C2 Hf5 N3 (space group I4/mmm, no. 139) by LAK → electronic DOS in a window of about ±0.2 eV centered on the Fermi energy 0.212 states/eV per atom
C2 Sc1 Ta1 (space group R-3m, no. 166) by SevenNet-0 (machine-learned potential) → lowest ω_opt(Γ) (< 0 if imaginary) 153.6 cm^-1
PtCu (space group P3m1) by DFT (r2SCAN) → cell volume per atom 14 A^3/atom
NaScMn4As4 (space group C2/m), +1% biaxial strain in the (010) plane by DFT-PBEsol → total magnetic moment per atom 0.7 μB/atom
C1 Mo1 N1 Ti1 (space group P3m1, no. 156), +1% axial strain in the [1-100] direction by DFT (LDA) → electronic DOS in a window of about ±0.2 eV centered on the Fermi energy 0.375 states/eV per atom
LuYTi2O6 (space group P4/mmm) by hybrid DFT (HSE06) → theoretical bandgap 0.0 eV
Mn2 Mo1 O8 V1 (space group C2/m, no. 12) by DFT (r2SCAN) → total magnetic moment per atom 0.8 μB/atom
HfTi2N3 (space group I4/mmm) by DFT-PBE → cell volume per atom 10 A^3/atom